With PBE, we obtain for ordered Mg0.5Zn0.25Hg0.25Se0.25Te0.75 (space group No. 6) (remark: doubtful: it includes the strain energy of another functional's geometry) a mixing energy relative to Mg2Hg2SeTe3 and Mg2Zn2SeTe3 in the Pm structure of 6.792 meV/atom.